Calculated properties

ordered Hf$_{0.5}$Zr$_{1.5}$Pd [P4mm, tetragonal]
functional: GGA-PBEsol
electron-phonon resistivity at 300 K: 20.7 uOhm cm

Cu2HgBr2I2 [P1]
functional: GGA-PBEsol
volume: 29.6 Å³/atom